Simulation summary

hydroxylated α-Al2O3(0001), with 15.3 bridging OH per nm², Al atom (bonded to O and 2 C, and to O of the surface) of intact adsorbed AlMe2(OiPr), coverage 0.73 per nm² by HSE06 ΔSCF on r2SCAN+rVV10 geometries (remark: its lab check passed, but had no case like this) => binding energy offset of the aluminum 2p3/2 photoemission peak from the substrate's own peak -0.28 eV